Task: estimate the DD-RSH-CAM result for Te on Zn's site in CdZnTe2 (Cm) (site 2a at 0.49 0 0.49).
Answer: double acceptor level (2-/-) above Ev 1.69 eV and double acceptor level (2-/-) below Ec 0.57 eV

Task: estimate the PBE0 result for the (Mg_Al–S_N) defect complex in w-aluminum nitride (remark: at or just beyond a band edge in HSE06).
Answer: acceptor level (-/0) above Ev 6.09 eV and acceptor level (-/0) below Ec 0.23 eV

Task: estimate the HSE06 hybrid DFT result for Cl_O in C7H14N2O4 (P-1) (Wyck. 2i, x/a = 0.37, y/b = 0.53, z/c = 0.31).
Answer: transition level (-/+) above Ev 3.83 eV and transition level (-/+) below Ec 2.16 eV

Task: estimate the r2SCAN with HSE06 band edges result for a substitutional vanadium impurity at the Nb site in monoclinic aluminum niobate (C2/m) (remark: Its formation energy is below zero at every Fermi level, so either the crystal takes up this defect in bulk, or a competing phase that would limit it isn't listed).
Answer: donor level (0/+) above Ev 0.86 eV, donor level (0/+) below Ec 4.25 eV, acceptor level (-/0) above Ev 3.59 eV and acceptor level (-/0) below Ec 1.53 eV

Q: What does r2SCAN with HSE06 band edges give for N_Al in Al5C3N (P63/mmc) (4f site at (1/3, 2/3, 0.05)) (remark: further charges may be stable)?
A: The transition level (3-/0) above Ev is 1.67 eV, the transition level (3-/0) below Ec is 0.64 eV, the transition level (4-/3-) above Ev is 1.69 eV and the transition level (4-/3-) below Ec is 0.62 eV.

Task: estimate the r2SCAN with HSE06 band edges result for H_i in Sr3B6O11F2 (P21).
Answer: transition level (-/+) above Ev 3.77 eV and transition level (-/+) below Ec 3.47 eV

Q: What does r2SCAN with HSE06 band edges give for V_B in barium tetrafluoroborate (Ba(BF4)2) (C2/m)?
A: The triple acceptor level (3-/2-) above Ev is 5.86 eV and the triple acceptor level (3-/2-) below Ec is 4.77 eV.

Q: What does r2SCAN with HSE06 band edges give for Nd_Ba in Ba6SnNb4O18 (R-3m) (6c position, (x, y, z) = (0, 0, 0.09)) (remark: further charges may be stable; 4f levels left out)?
A: The donor level (0/+) above Ev is 3.98 eV and the donor level (0/+) below Ec is 0.79 eV.